When substitutional Cr in alpha-Ge (at the measured lattice, charge 0, spin 1, about Td symmetry, nucleus: Ge with 4 Ge at 2.45 Å, 7.97 Å from the atom with the most spin, mean of 12 alike) is calculated with DD-PBE0 on HSE06 geometries (remark: may be spin-contaminated; the isotropic part lacks core polarization), the isotropic ⁷³Ge hyperfine coupling a is 0.76 MHz and the axial ⁷³Ge hyperfine coupling b (A∥ = a + 2b) is 0.20 MHz. We ran PBEsol on HSE06 geometries on the Si-vacancy pair (Si_Ge–V_Ge) in rutile GeO2 (charge -2, spin 1, about C1 symmetry, nucleus: Ge with 6 O at 1.85 to 1.91 Å, 1.91 Å from the atom with the most spin) (remark: the isotropic part lacks core polarization) and found that its isotropic ⁷³Ge hyperfine coupling a is 5.53 MHz and its axial ⁷³Ge hyperfine coupling b (A∥ = a + 2b) is -0.07 MHz.